Calculated properties

Sc₂Ga₂Al₃N₇ (Cm) by PET-OMAD-S (machine-learned potential) → volume 9.5 Å^3/atom
Sn3Al (P4/mmm) by DFT (PBE) (remark: doubtful) → Fermi velocity averaged over the Fermi surface 10.57 10⁵ m/s